DFT results

Calculations on monoclinic MoSc2Na3O6 (C2/m) with HSE06 yield a theoretical smallest direct gap of 3.09 eV. Calculations on monoclinic Be2BaH6 (C2/c) with HSE06 yield a theoretical smallest direct gap of 3.65 eV and a theoretical E_g (with SOC) of 3.58 eV.